{"compound": "fourth transition state in the aqueous cleavage of the Ge-N bond of GeF3-NHGe(OH)3 (a cluster model of the oxidised surface of a nitride of Ge) by HCl", "system": "3 further explicit waters, etchant at 1 mol/L, its parts already together, associative path; at this point: H transfer", "method": "B3LYP-D4/C-PCM", "Ge-N distance (bond to the leaving group) [Å]": 2.063, "magnitude of the imaginary frequency [cm-1]": 514}
{"compound": "second intermediate in the aqueous cleavage of the Ge-N bond of GeF3-NHGe(OH)3 (a cluster model of the oxidised surface of a nitride of Ge) by acid hydrolysis with H3O⁺", "system": "3 further explicit waters, etchant at 1 mol/L, associative path; at this point: adduct", "method": "B3LYP-D4/C-PCM", "Ge-N distance (bond to the leaving group) [Å]": 1.944, "Ge-O distance (new bond) [Å]": 1.827, "angle between the new bond and the bond to the leaving group [degrees]": 120}